[PBE] NbTi2SnO8 (space group Imm2, No. 44) (remark: doubtful): average DOS within approximately ±0.4 eV of the Fermi level = 0.322 states/eV per atom, DOS spin polarization near EF = 10.92 %
[PBE] NbV3O8 (space group Cm, No. 8), spin polarization neglected: average DOS within approximately ±0.4 eV of the Fermi level = 0.397 states/eV per atom
[r2SCAN] W2MoS6O3 (space group Cmmm, No. 65), at p = 1 GPa: average DOS within approximately ±0.4 eV of the Fermi level = 0.250 states/eV per atom
[r2SCAN] Li2Sn5 (space group P4/mbm) (remark: doubtful: the k-mesh, or the interpolation on it, may be too coarse): average DOS within approximately ±0.4 eV of the Fermi level = 0.313 states/eV per atom
[PBEsol] Ga3Al3N5P (space group P3m1, No. 156): average DOS within approximately ±0.4 eV of the Fermi level = 0.067 states/eV per atom
[PBEsol] Hf2Si4C3Ge3 (space group P3m1, No. 156): average DOS within approximately ±0.4 eV of the Fermi level = 0.138 states/eV per atom
[PBE] Ta4NbWCN5 (space group Pm, No. 6), +2.25% uniaxial deformation along [010], cell otherwise fixed: average DOS within approximately ±0.4 eV of the Fermi level = 0.158 states/eV per atom, strain-induced change in total energy = 11.29 meV/atom, tension-positive uniaxial stress = 13.75 GPa
[PBEsol] Pb7C4Ge3 (space group R3m, No. 160), at p = 3 GPa: average DOS within approximately ±0.4 eV of the Fermi level = 0.372 states/eV per atom
[rSCAN] Sn3Pb3P8 (space group P-6, No. 174), at p = 1 GPa: average DOS within approximately ±0.4 eV of the Fermi level = 0.478 states/eV per atom
[AM05] MnFe2Co4Ni5 (space group Pmmm, No. 47), at p = 8 GPa: average DOS within approximately ±0.4 eV of the Fermi level = 1.079 states/eV per atom, DOS spin polarization near EF = -9.80 %, maximum local spin moment = 2.633 μB
[BLYP] SbNb2AsO10 (space group Pm), +1.2% biaxial strain in the (001) plane: average DOS within approximately ±0.4 eV of the Fermi level = 0.099 states/eV per atom
[TPSS] AgAu3O8 (space group Amm2, No. 38): average DOS within approximately ±0.4 eV of the Fermi level = 0.282 states/eV per atom
[PBEsol] AgCuAu2Sn2 (space group Cmcm): average DOS within approximately ±0.4 eV of the Fermi level = 0.321 states/eV per atom
[LDA] Fe6Co5Ni (space group Cmmm): average DOS within approximately ±0.4 eV of the Fermi level = 1.156 states/eV per atom, DOS spin polarization near EF = -68.49 %, maximum local spin moment = 2.644 μB
[LDA] SrO2 (space group I41/amd) (remark: doubtful): average DOS within approximately ±0.4 eV of the Fermi level = 0.457 states/eV per atom
[PBEsol] tetragonal Ta5Si3, (110) plane strained biaxially by -0.5%: average DOS within approximately ±0.4 eV of the Fermi level = 0.363 states/eV per atom, strain-induced change in total energy = 1.161 meV/atom, average in-plane normal stress (+ tensile, − compressive) = -2.241 GPa
[PBEsol] zeta-Fe2N-type W2C, under uniaxial strain of -1.6% in the [001] direction: average DOS within approximately ±0.4 eV of the Fermi level = 0.476 states/eV per atom, strain-induced change in total energy = 4.181 meV/atom, tension-positive uniaxial stress = -6.612 GPa
[revPBE] CoNi3Si8 (space group Pm-3m), +1% biaxial strain in the (001) plane (remark: doubtful): average DOS within approximately ±0.4 eV of the Fermi level = 0.188 states/eV per atom
[PBE] NbTi3Si8 (space group Pmm2, No. 25), under uniaxial strain of -1% in the [100] direction (remark: doubtful: the average over energy may be far from the value at the Fermi level itself, and can even change the other way): average DOS within approximately ±0.4 eV of the Fermi level = 0.325 states/eV per atom
[PBE] Hf3TiN2 (space group Cc, No. 9): average DOS within approximately ±0.4 eV of the Fermi level = 0.471 states/eV per atom
[PBE] Pd2LiBi (space group P4/mmm, No. 123), P4/mmm ordering, 33% unlike pairs: average DOS within approximately ±0.4 eV of the Fermi level = 0.441 states/eV per atom
[PBE] NbMo3N4 (space group P-3m1): average DOS within approximately ±0.4 eV of the Fermi level = 0.457 states/eV per atom
[PBE+D3(BJ)] Pt2Re2Se7Te (space group Pm, No. 6): average DOS within approximately ±0.4 eV of the Fermi level = 0.584 states/eV per atom
[PBEsol] HfZrN2 (space group P4/mmm, No. 123), P4/mmm ordering, 67% unlike pairs: average DOS within approximately ±0.4 eV of the Fermi level = 0.310 states/eV per atom, relative energy E_rel (reference: P4mm ordering) = 3.242 meV/atom
[r2SCAN] Fe2PtPd (space group Pmm2, No. 25), magnetic ordering: ferromagnetic: average DOS within approximately ±0.4 eV of the Fermi level = 0.632 states/eV per atom, DOS spin polarization near EF = -54.17 %, maximum local spin moment = 3.265 μB
[PBEsol] La2Ru6InSi3 (space group Pmm2, No. 25), under uniaxial strain of -3% in the [001] direction: average DOS within approximately ±0.4 eV of the Fermi level = 0.837 states/eV per atom, tension-positive uniaxial stress = -3.623 GPa
[rev-vdW-DF2] ZnCu2O3 (space group P4/nmm, No. 129) (remark: doubtful): average DOS within approximately ±0.4 eV of the Fermi level = 0.374 states/eV per atom
[PBEsol] Hf5Zr2C7 (space group I4/mmm, No. 139), (001) plane strained biaxially by -2%: average DOS within approximately ±0.4 eV of the Fermi level = 0.150 states/eV per atom, strain-induced change in total energy = 19.97 meV/atom, average in-plane normal stress (+ tensile, − compressive) = -13.43 GPa
[vdW-DF-cx] B-phase VO2, under uniaxial strain of -2% in the [100] direction: average DOS within approximately ±0.4 eV of the Fermi level = 0.413 states/eV per atom, DOS spin polarization near EF = 84.77 %, maximum local spin moment = 1.108 μB
[r2SCAN] Ti8Si5Ge3 (space group P2/m), +3% uniaxial strain along [001]: average DOS within approximately ±0.4 eV of the Fermi level = 0.505 states/eV per atom
[PBE] Cu4GaAl7 (space group R3m, No. 160): average DOS within approximately ±0.4 eV of the Fermi level = 0.281 states/eV per atom
[optB88-vdW] InAgO (space group Pma2), +0.8% uniaxial strain along [010]: average DOS within approximately ±0.4 eV of the Fermi level = 0.150 states/eV per atom